DFT results

1. (110)-oriented AuCu2Zn surface (space group Pmmm), 13.1-Å-thick slab: PET-OMat-S (machine-learned potential) surface energy 0.98 J/m2
2. CaZrO3 (space group R-3): r²SCAN (remark: doubtful) hole mass (harmonic mean over directions) 2.512 m_e
3. Sc4Sb2AsTe (space group P2/m): r²SCAN+SOC density of states within about 0.4 eV of the Fermi level 0.342 states/eV per atom
4. (10-10)-oriented La6GaSb2 surface (space group P-62m), 14.7-Å-thick slab: HSE06 computed band gap 0.00 eV
5. Pt2PdAl (space group P4/mbm), Zn incorporated on the Al sublattice, 1 out of 8: rev-vdW-DF2 (remark: doubtful: it includes the strain energy of another functional's geometry) substitution energy 1.35 eV
6. YZr2Zn9 (space group C2/m), Ta incorporated on the Zr sublattice, 1 out of 6: r²SCAN+SOC density of states within about 0.4 eV of the Fermi level 0.599 states/eV per atom
7. (10-10)-oriented CaCuAs surface (space group P-62m), 11.7-Å-thick slab: HSE06 ionization potential 2.61 eV
8. (001)-oriented orthorhombic UB2C surface, 4.1-Å-thick slab: PBEsol surface energy 3.36 J/m2
9. SrAgBi (space group F-43m), (110) surface, 12.5 Å film: r²SCAN electron affinity 3.38 eV
10. Cs2CeI5Br (space group Cm): r²SCAN (remark: doubtful) hole mass (harmonic mean over directions) 1.176 m_e
11. Ca5Ag4Zn, (101) thin film, approximately 7 Å thick, {510} in cubic notation, with copper replacing the outermost silver: HSE06 computed band gap 0.00 eV
12. Zr3AuC (space group Cmcm), neutral Au-on-Zr antisite (14-fold site), 30-atom supercell: r²SCAN density of states within about 0.4 eV of the Fermi level 0.644 states/eV per atom